At the r2SCAN+U level, MnTi2O6 (I4_1md, No. 109) shows an atomic volume of 10.1 A^3/atom.
According to r2SCAN, Fe4Rh3Ir9 (Pm-3m, No. 221) has an atomic volume of 13.7 A^3/atom.
At the r2SCAN level, Mn3As (Pm-3n, No. 223) shows an atomic volume of 14.2 A^3/atom.
According to r2SCAN, SrCaPd2O5 (P2_12_12, No. 18) has an atomic volume of 14.3 A^3/atom.